Computed values

Q: What does HSE06 give for the vacancy–N complex (V_In–N_P) in InP (indium phosphide) (charge -2, spin 1/2, about Cs symmetry, nucleus: In with 4 P at 2.55 to 2.58 Å, 2.55 Å from the atom with the most spin) (remark: the isotropic part lacks core polarization)?
A: The A(¹¹⁵In) principal value (smallest in magnitude) is -97.9 MHz, the principal ¹¹⁵In hyperfine coupling constant of intermediate magnitude is -98.3 MHz and the largest-magnitude principal component of the indium-115 hyperfine interaction is -104 MHz.

Q: What does r²SCAN+rVV10 give for an isolated slab with 8 metal-atom layers built from bulk P42/nmc ZrO2 in the (112) orientation (reference cell for hkl: 3.6 × 3.6 × 5.2 Å, adsorbate loading per face: 5 H2O per 37 Å²) (remark: this method missed its lab check; the bare film is only metastable; it may have no barrier to the lower form; only metastable)?
A: The energy of adsorption on the initially bare film, per H2O (negative when energetically favoured) is -1.269 eV.

Task: estimate the LAK on r²SCAN geometries result for an O atom (bonded to 2 In, 1 Ga and 1 Zn; 3.38 Å from the defect) at an O vacancy (charge +2; the missing O was bonded to 1 In, 1 Ga and 1 Zn; nearest metals Ga at 2.4 Å, In at 2.5 Å, Zn at 2.6 Å, Ga at 2.8 Å and Zn at 3.3 Å) in amorphous InGaZnO4 with a low mass density of 5.24 g cm⁻³ (remark: such values missed their lab check; a learned potential made the glass).
Answer: oxygen-17 quadrupolar coupling C_Q -1.99 MHz

Q: What does ωB97M-V/SMD//B3LYP-D4 give for the aqueous cleavage of the Si-O bond of Si(SiH3)3-OH (a cluster model of silicon) by acid hydrolysis with H3O⁺ (3 added explicit waters, c(etchant) = 1 mol/L, along the associative path) (remark: this method missed its lab check; rough, as its top isn't a saddle; probably too high, as the hydronium must stay beside the bond)?
A: The in vacuo electronic energy contribution to the free energy of activation at 25 °C is -42.3 kJ/mol, the implicit solvation term in ΔG‡ (25 °C) is 39.2 kJ/mol, the ZPE contribution to ΔG‡ at 25 °C is 14.8 kJ/mol, the thermal enthalpy contribution to the Gibbs free energy of activation at 25 °C is -3.3 kJ/mol and the -TΔS term in the Gibbs free energy barrier at 25 °C is 61.9 kJ/mol.

Q: What does RPBE//r²SCAN+rVV10 give for a neutral Ga atom on Si's site in H-covered Si(110) (1.25 nm² cell) (remark: r2SCAN+rVV10 missed its lab check)?
A: The segregation energy from the sixth atomic layer to the top atomic layer (negative if favourable) is 0.35 eV, the segregation energy from the sixth atomic layer to the second atomic layer (negative if favourable) is 0.06 eV, the segregation energy from the sixth atomic layer to the third atomic layer (negative if favourable) is 0.02 eV, the segregation energy from the sixth atomic layer to the fourth atomic layer (negative if favourable) is -0.01 eV and the segregation energy from the sixth atomic layer to the top atomic layer, with that site's H gone to the gas as ½ H2 (negative if favourable) is -0.23 eV.

Task: estimate the DD-PBE0 on HSE06 geometries result for the Na–N complex (Na_i–N_O) in α-quartz O2Si (charge +1, spin 1/2, about C1 symmetry, nucleus: O with 2 Si at 1.60 to 1.62 Å, 2.68 Å from the atom with the most spin).
Answer: isotropic hyperfine parameter a for ¹⁷O -3.79 MHz, anisotropic part b of the ¹⁷O hyperfine interaction (A∥ = a_iso + 2b) -6.01 MHz, e²qQ/h for ¹⁷O -5.21 MHz and spin density integrated over the atom's Voronoi cell 0.030 electrons

Q: What does binary-encounter-Bethe (BEB) theory on G0W0 levels//ωB97X-D3(BJ) give for gaseous MoCp2H (name: bis(cyclopentadienyl)hydridomolybdenum) (remark: not checked against measurements)?
A: The peak electron-impact TICS is 32.4 Å² and the E(σ_max) for electron-impact ionization is 68 eV.

Task: estimate the r2SCAN result for C migration by the interstitial mechanism in TiSi2 [Cmcm] (at the highest saddle for diffusion along [001], C next to 3 Si and 1 Ti).
Answer: vibrational quantum of C for the lower of two modes orthogonal to the reaction coordinate (rigid host) 66 meV and energy ħω of the higher of the two C modes transverse to the diffusion path (frozen lattice) 103 meV

Task: estimate the HSE06 result for an O atom (bonded to 2 Si at 1.61 to 1.65 Å with an angle of 145°; 4.0 Å from the defect's centre; 0.4 Å into the amorphous SiO2 from the interface) at interstitial O (charge 0; 2.0 Å into the Si from the interface) in a stack of SiO2 on (110) silicon (remark: one small model of the interface).
Answer: IAO-derived net atomic charge q(O) in the ground state -0.90 e

Q: What does ωB97M-V/SMD//B3LYP-D4 give for the intermediate of HF-mediated Sn-N bond scission in Sn(OH)3-NHSn(OH)3 (cluster model of the surface oxide on Sn nitride) in water (3 further explicit waters, etchant at 1 mol/L, a path on which the metal first binds the new group; at this point: with the bond whole and a new group other than water on the metal)?
A: The bond order (Wiberg) of the Sn–N linkage to the departing fragment is 0.52.

Q: What does LAK on r²SCAN geometries give for a Ga atom (bonded to 5 O; 3.13 Å from the defect) at an O vacancy holding two H (charge +2; as one H on metal and a hydroxyl; the missing O was bonded to 3 Ga; nearest metals Ga at 1.8 Å, Ga at 1.8 Å, Ga at 2.3 Å, Ga at 2.9 Å and Ga at 3.3 Å) in amorphous Ga2O3 (remark: such values missed their lab check; a learned potential made the glass)?
A: The gallium-71 quadrupolar coupling C_Q is -18.0 MHz.

Task: estimate the RPBE//rev-vdW-DF2 result for cyclo[CCHCHCHCH] adsorbed on Si-terminated MnP-type RhSi(011) (axes b < a < c) precovered with 12.6 Si per nm² (slab cell with a surface area of 1.58 nm²) (remark: the same calculation in rev-vdW-DF2 missed its lab check on clean surfaces; the surface itself rearranges; the search may have missed a lower arrangement of the layer).
Answer: formation energy (reference species: CH4(g), H2(g)) 6.65 eV and change in E_ads with respect to the pristine surface (positive = less strongly bound) -0.41 eV

Task: estimate the optB88-vdW//rev-vdW-DF2 result for the reaction SiBrI3* → SiBrI2* + I* on Si-terminated HfSi(210) (axes b < c < a) (remark: the same calculation in rev-vdW-DF2 missed its lab check; it probably has a faster way to split; a reactant or product has no intact minimum).
Answer: energy of the activated complex relative to the reactant in the gas phase -3.60 eV

Task: estimate the RPBE on rescaled r²SCAN geometries result for cleavage through a sheet of Au on Ir sites in the (111) plane of Ir [Fm-3m] (3.91 Au per nm² or 1 per 4 primitive cells of the plane, neutral cell, cut between atomic planes 2.22 Å apart) (remark: not checked against measurements).
Answer: relaxed work of separation W_sep (both surfaces combined) 3.29 J/m²

Q: What does r2SCAN give for vacancy-compensated Al-doped Hf0.25Zr0.75O2 (monoclinic, P21/c) with 6.25% Al on cation sites and 1.56% vacancies on O sites (cell and ions relaxed to zero stress, single Zr23Hf7Al2O63 SQS cell) (remark: not checked against measurements)?
A: The mean electronic dielectric constant is 4.66.

Q: What does HSE06 give for an O vacancy near the interface of GeO2 on Ge(110) (2.0 Å into the amorphous GeO2 from interface 1, at a site bonded to 2 Ge) (remark: one site in one model)?
A: The total spin magnetic moment (q = 0) is 0.00 μ_B and the d(Ge–Ge), shortest across the vacancy in the 0 charge state is 2.47 Å.